CO(ads) on clean Re(0001) (adsorbed without dissociation, 0.95/nm²) was studied in r2SCAN+rVV10, where its shortest bond from adsorbate C to surface Re equals 2.16 Å and its largest change in C-O bond length on adsorption equals 0.064 Å.